First-principles data

With r2SCAN meta-GGA, we obtain for Ir₅Sn₇ (space group I4mm, no. 107) a volume per atom of 19.9 Å³/atom.
Calculations on Cu₂AlBS₄ (space group I4̄, no. 82) with HSE06 hybrid DFT yield a κ_L along a at 300 K (HSE06, BTE) of 5.75 W/(m K), a bb component of the lattice thermal conductivity tensor at 300 K (BTE with HSE06 force constants) of 5.75 W/(m K), a c-axis lattice thermal conductivity at 300 K from the Boltzmann transport equation with HSE06 of 6.91 W/(m K), a phonon mean free path at 50% cumulative lattice thermal conductivity at 300 K (BTE, HSE06) of 147.9 nm, an average lattice thermal conductivity without isotope scattering at 300 K from the Boltzmann transport equation using HSE06 of 6.19 W/(m K) and a fraction of the scattering of heat-carrying phonons arising from four-phonon (4ph) processes in an HSE06 Boltzmann transport calculation at 300 K of 11.2 %.
With r2SCAN+rVV10, we obtain for Tb₃As₂S (space group Immm, no. 71) a shear modulus of elasticity of 62 GPa and a Young's modulus of 151 GPa.
Calculations on Li5Sr3Ag2 (space group P4/mbm) with isotropic Eliashberg theory in r2SCAN yield a r2SCAN-based isotropic Migdal–Eliashberg critical temperature corrected for spin-orbit interaction where applicable of 0.0 K.
Calculations on a (110) slab of La₂Pd₃Si (space group Pmm2, no. 25) with r2SCAN meta-GGA yield a work function φ of 2.93 eV.
Calculations on LiSnP (space group R-3m) with r2SCAN meta-GGA yield a total magnetic moment per atom of 0.00 Bohr magnetons per atom.
Calculations on Ni₃₄Tc₃O₄₀ (space group I4/mmm, no. 139) with Boltzmann equation in r2SCAN+U yield a r2SCAN+U BTE mode-averaged phonon linewidth normalized by frequency at 300 K of 1.65 %.
With r2SCAN+U, we obtain for V₂SiO₅ (space group Fddd, no. 70) a volume per atom of 11.2 Å³/atom.
With r2SCAN meta-GGA, we obtain for Sr₂BeSi₂O₇ (space group P4̄2₁m, no. 113) a calculated density of 3.90 g/cm³, a signed distance to the hull of all other phases (positive above) of 2 meV/atom and a crystal binding energy relative to isolated atoms of 6.27 eV/atom.
With DFT (PBEsol), we obtain for AlHf₄N₃ (space group P6₃/mmc, no. 194) (wavelength: 555, thickness: 200) a b* of 5, a CIELAB chroma of 7, a planar-surface α_s of 37 %, a visible light transmission (VLT) at 200 nm film thickness of 0.00 %, a width of the photon-energy interval showing hyperbolic behaviour of 0.00 eV and a polarised reflectance contrast ΔR at 555 nm of 12 points.
Calculations on Cd₂ZnSe₃ (space group Imm2, no. 44) with PBEsol, with HSE06's band energies yield a relative contribution of acoustic phonons to the resistivity for conduction electrons, to the nearest 5 per cent of 0.00 %, an electron momentum scattering time of 63 fs, an electron mobility along the highest-mobility axis (full matrix elements) of 880 cm²/(V s), an n-type Seebeck coefficient magnitude predicted by that model for 10¹⁸ carriers/cm³ of 200 μV/K, a HSE06 electron DOS effective mass of 0.12 m_0 and a weighted electron mobility μ(m*_DOS/m_e)^(3/2) of 36 cm²/(V s).
With r2SCAN meta-GGA, we obtain for Bi₂Cu(SeO₃)₄ (space group P2₁/c, no. 14) a volume per atom of 15.6 Å³/atom.
Calculations on CaScBi (space group I4/mmm, no. 139) with r2SCAN meta-GGA (remark: the magnetic order is undecided) yield a total magnetic moment per atom of 0.26 Bohr magnetons per atom.
With r2SCAN+U, we obtain for TmCrO3 (space group Pnma) a MFP above which phonons contribute half of κ_L at 300 K from the Boltzmann transport equation with r²SCAN+U of 86.3 nm and a four-phonon scattering fraction for heat-carrying modes at 300 K from the Boltzmann transport equation with r2SCAN+U of 10.3 %.
With r2SCAN meta-GGA, we obtain for Ga4SnSb2Te (space group I-4) a total magnetic moment per atom of 0.00 Bohr magnetons per atom.
With r2SCAN meta-GGA, we obtain for Ti₃C₂As (space group P6₃/mmc, no. 194) a heat of formation of -1.01 eV/atom.